Simulation summary

[r²SCAN] rhombohedral LiMgAlH6 in #146: magnetic moment per atom = 0.00 Bohr magnetons per atom